ErNi2Ge2 (I4/mmm) / r²SCAN / Fermi-level density of states 0.60 per eV per atom
orthorhombic InRhHf (Cmcm, No. 63) / r²SCAN / Fermi-level density of states 0.30 per eV per atom
tetragonal AgPd<sub>3</sub>Zr<sub>2</sub> (P4mm, No. 99) / r²SCAN / Fermi-level density of states 0.31 per eV per atom
tetragonal AlMoV<sub>2</sub> (P4/mmm, No. 123) / r²SCAN / Fermi-level density of states 0.70 per eV per atom
FeCu4ZnAl2 (P4/mmm) / r²SCAN / Fermi-level density of states 0.22 per eV per atom
orthorhombic Al<sub>4</sub>IrFeY<sub>2</sub> (Amm2, No. 38) / r²SCAN / Fermi-level density of states 0.60 per eV per atom
orthorhombic NaSiP (Cmcm, No. 63) / r²SCAN / Fermi-level density of states 0.049 per eV per atom
cubic NiTi<sub>2</sub> (Fd-3m, No. 227) / r²SCAN / Fermi-level density of states 1.07 per eV per atom
tetragonal AuV<sub>7</sub> (I4/mmm, No. 139) / r²SCAN / Fermi-level density of states 0.68 per eV per atom
Zr6Mn7 (C2/m) / r²SCAN / Fermi-level density of states 0.95 per eV per atom
orthorhombic Pd<sub>2</sub>Y<sub>3</sub>La (Pmc2<sub>1</sub>, No. 26) / r²SCAN / Fermi-level density of states 0.95 per eV per atom
cubic GaMgSr<sub>2</sub> (Fm-3m, No. 225) / r²SCAN / Fermi-level density of states 0.70 per eV per atom
orthorhombic Au<sub>3</sub>Eu (Cmcm, No. 63) / r²SCAN / Fermi-level density of states 0.47 per eV per atom
hexagonal Hf<sub>2</sub>Ge (P-62m, No. 189) / r²SCAN / Fermi-level density of states 0.34 per eV per atom
hexagonal NiNb<sub>6</sub>As<sub>2</sub> (P-62m, No. 189) / r²SCAN / Fermi-level density of states 0.81 per eV per atom
NiPtZn (Amm2) / r²SCAN / Fermi-level density of states 0.50 per eV per atom
Sc4Nb2Sn3C3 (C2/c) / r²SCAN / Fermi-level density of states 0.37 per eV per atom
CaCuAgGe2 (I-4m2) / r²SCAN / Fermi-level density of states 0.29 per eV per atom
hexagonal Sn<sub>2</sub>CoZr<sub>6</sub> (P-62m, No. 189) / r²SCAN / Fermi-level density of states 0.91 per eV per atom
CePt2B (P6222) / r²SCAN / Fermi-level density of states 0.36 per eV per atom
monoclinic IrSr<sub>3</sub>C<sub>4</sub> (C2/m, No. 12) / r²SCAN / Fermi-level density of states 0.29 per eV per atom
tetragonal AlPd<sub>7</sub>P<sub>2</sub>Te<sub>2</sub> (I4/mmm, No. 139) / r²SCAN / Fermi-level density of states 0.27 per eV per atom
rhombohedral Ni<sub>2</sub>Co<sub>7</sub>Sc<sub>3</sub> (R-3m, No. 166) / r²SCAN / Fermi-level density of states 0.91 per eV per atom
cubic AlTi<sub>3</sub>C<sub>4</sub> (Pm-3m, No. 221) / r²SCAN / Fermi-level density of states 0.35 per eV per atom
orthorhombic Ga<sub>2</sub>Mg (Cmmm, No. 65) / r²SCAN / Fermi-level density of states 0.33 per eV per atom
BaZn2Bi2 (Pnma) / r²SCAN+rVV10 / Fermi-level density of states 0.021 per eV per atom
orthorhombic CuPdYCa (Amm2, No. 38) / r²SCAN / Fermi-level density of states 0.62 per eV per atom
YSc3Hf (Pmma) / r²SCAN / Fermi-level density of states 1.23 per eV per atom
RbCuPuTeSe2 (P21/m) / r²SCAN+rVV10 / Fermi-level density of states 0.44 per eV per atom
orthorhombic CuNiLaCa (Amm2, No. 38) / r²SCAN / Fermi-level density of states 0.77 per eV per atom
orthorhombic GaNi<sub>5</sub>Y<sub>12</sub> (Immm, No. 71) / r²SCAN / Fermi-level density of states 0.92 per eV per atom
Hf2Cu2Ga (P4/mbm) / r²SCAN / Fermi-level density of states 0.49 per eV per atom